Calculated properties

Compound  Space group  Case  Method  Remark  Result
natisite-type TiNa2GeO5  -  CB electrons  r2SCAN+SOC  -  absolute Seebeck coefficient S(T = 900 K) at doping level N = 1e+18 cm⁻³ -832 μV K⁻¹; absolute Seebeck coefficient S(T = 900 K) at doping level N = 1e+19 cm⁻³ -634 μV K⁻¹; absolute Seebeck coefficient S(T = 900 K) at doping level N = 1e+20 cm⁻³ -436 μV K⁻¹; absolute Seebeck coefficient S(T = 900 K) at doping level N = 1e+21 cm⁻³ -236 μV K⁻¹
ilmenite-type ZnSiO3  R-3  electrons  r2SCAN+SOC  -  absolute Seebeck coefficient S(T = 900 K) at doping level N = 1e+18 cm⁻³ -508 μV K⁻¹; absolute Seebeck coefficient S(T = 900 K) at doping level N = 1e+19 cm⁻³ -312 μV K⁻¹; absolute Seebeck coefficient S(T = 900 K) at doping level N = 1e+20 cm⁻³ -136 μV K⁻¹
yttrium copper hafnium sulfide (YCuHfS4)  Imma, orthorhombic  holes in the valence band  r2SCAN+SOC  The undoped crystal's own electrons and holes change the coefficient by 10 μV/K or more up to 10¹⁹ per cm³ at 600 K and up to 10²⁰ at 900 K, and the second set's often at heavier doping and lower temperature too. Those values, of which some even have their sign reversed, hang on the gap, and on giving electrons and holes the same relaxation time. r2SCAN usually makes a gap too narrow. HSE06 gives these bands a gap of 0.99 eV  absolute Seebeck coefficient S(T = 900 K) at doping level N = 1e+18 cm⁻³ -77 μV K⁻¹; absolute Seebeck coefficient S(T = 900 K) at doping level N = 1e+19 cm⁻³ 33 μV K⁻¹; absolute Seebeck coefficient S(T = 900 K) at doping level N = 1e+20 cm⁻³ 267 μV K⁻¹; absolute Seebeck coefficient S(T = 900 K) at doping level N = 1e+21 cm⁻³ 135 μV K⁻¹
langasite-type SnGa5La3O14  -  holes in the valence band  HSE06+SOC  -  absolute Seebeck coefficient S(T = 900 K) at doping level N = 1e+18 cm⁻³ 843 μV K⁻¹; absolute Seebeck coefficient S(T = 900 K) at doping level N = 1e+19 cm⁻³ 645 μV K⁻¹; absolute Seebeck coefficient S(T = 900 K) at doping level N = 1e+20 cm⁻³ 447 μV K⁻¹; absolute Seebeck coefficient S(T = 900 K) at doping level N = 1e+21 cm⁻³ 249 μV K⁻¹
niobium pentoxide  C2, monoclinic  CB electrons  HSE06+SOC  -  absolute Seebeck coefficient S(T = 900 K) at doping level N = 1e+18 cm⁻³ -744 μV K⁻¹; absolute Seebeck coefficient S(T = 900 K) at doping level N = 1e+19 cm⁻³ -546 μV K⁻¹; absolute Seebeck coefficient S(T = 900 K) at doping level N = 1e+20 cm⁻³ -350 μV K⁻¹; absolute Seebeck coefficient S(T = 900 K) at doping level N = 1e+21 cm⁻³ -172 μV K⁻¹
ZnGaON  Pca21  electrons  HSE06+SOC  -  absolute Seebeck coefficient S(T = 900 K) at doping level N = 1e+18 cm⁻³ -445 μV K⁻¹; absolute Seebeck coefficient S(T = 900 K) at doping level N = 1e+19 cm⁻³ -252 μV K⁻¹; absolute Seebeck coefficient S(T = 900 K) at doping level N = 1e+20 cm⁻³ -95 μV K⁻¹
ZnSiP  C2/m, monoclinic  holes in the valence band  r2SCAN+SOC  The undoped crystal's own electrons and holes change the coefficient by 10 μV/K or more up to 10¹⁹ per cm³ at 300 K, up to 10²⁰ at 600 K and up to 10²⁰ at 900 K, and the second set's often at heavier doping and lower temperature too. Those values, of which some even have their sign reversed, hang on the overlap, and on giving electrons and holes the same relaxation time. r2SCAN can close a real gap. HSE06 gives these bands a gap of 0.37 eV  absolute Seebeck coefficient S(T = 900 K) at doping level N = 1e+18 cm⁻³ -38 μV K⁻¹; absolute Seebeck coefficient S(T = 900 K) at doping level N = 1e+19 cm⁻³ -18 μV K⁻¹; absolute Seebeck coefficient S(T = 900 K) at doping level N = 1e+20 cm⁻³ 104 μV K⁻¹; absolute Seebeck coefficient S(T = 900 K) at doping level N = 1e+21 cm⁻³ 73 μV K⁻¹
half-Heusler PtScSb  -  holes in the valence band  HSE06+SOC  -  absolute Seebeck coefficient S(T = 900 K) at doping level N = 1e+18 cm⁻³ 325 μV K⁻¹; absolute Seebeck coefficient S(T = 900 K) at doping level N = 1e+19 cm⁻³ 360 μV K⁻¹; absolute Seebeck coefficient S(T = 900 K) at doping level N = 1e+20 cm⁻³ 185 μV K⁻¹; absolute Seebeck coefficient S(T = 900 K) at doping level N = 1e+21 cm⁻³ 69 μV K⁻¹